DFT results

Within r2SCAN, MgAlBO4 (I-4) is found to have a theoretical energy gap of 5.45 eV. Within r2SCAN, LiCeNi intermetallic (Pnma) is found to have a theoretical energy gap of 0.00 eV.